Simulation summary

formula & method & remark & result \\
\hline
Pna2_1 ZnGeN2(010)/Pm-3m SrMnO3(100) interface & r2SCAN+rVV10 & - & interfacial work of separation 3.09 J/m²; minimum distance across the interface d_min 1.87 Å; interface dipole (ID) -0.74 eV \\
V2H contact to GaN(000-1) & r2SCAN with HSE06 band edges & this method failed its lab check & Schottky barrier to the conduction band 0.84 eV; Schottky barrier to the valence band 2.31 eV \\
Pm-3m YbIn(111)/P-3c1 Mg4Nb2O9(0001) interface & r2SCAN+rVV10 & this method failed a lab check: work of separation & interfacial work of separation 1.95 J/m² \\
P4/mmm FePt(001) on Amm2 BaTiO3(100) & r2SCAN+rVV10 & - & minimum distance across the interface d_min 1.90 Å; interface dipole (ID) -0.49 eV \\
largely disordered La3Cu on amorphous ZrO2 with 2 O/nm² between them & r2SCAN & a learned potential made the glass & vacuum work function of the separated metal slab 2.779 eV; unrelaxed work of adhesion 3.987 J/m² \\
Os3Tl deposited on amorphous ZrO2 & r2SCAN & a learned potential made the glass; this method failed a lab check: effective work function on HfO₂ & effective work function 4.433 eV \\
Pm-3m CuAu3(100)/Pnma LaYO3(100) interface & r2SCAN+rVV10 & - & minimum distance across the interface d_min 1.99 Å; interface dipole (ID) 1.68 eV \\
YIr2 contact to CdZnTe2(110) & r2SCAN & - & specific interfacial energy 0.25 J/m² \\
Pm-3m HoTl(100)/P-4m2 AlInP2(001) [zincblende (100)] interface & r2SCAN+rVV10 & - & minimum distance across the interface d_min 2.64 Å; interface dipole (ID) -0.13 eV \\
I4/mmm Cs2HgO2(001) on R-3m CaGa2As2(11-20) & r2SCAN+rVV10 with HSE06 band edges & - & valence-band offset (Cs2HgO2 minus CaGa2As2) -1.95 eV; conduction-band offset (Cs2HgO2 minus CaGa2As2) 1.05 eV \\
Pm-3m LaAlO3(110)/I-42m Cu2CdSnS4(001) interface & r2SCAN+rVV10 with HSE06 band edges & - & valence-band offset (LaAlO3 minus Cu2CdSnS4) -2.62 eV; conduction-band offset (LaAlO3 minus Cu2CdSnS4) 1.18 eV \\
R3m GeTe(11-20)/Fm-3m Xe(110) interface & r2SCAN+rVV10 with HSE06 band edges & - & valence-band offset (GeTe minus Xe) 3.57 eV; conduction-band offset (GeTe minus Xe) -2.70 eV \\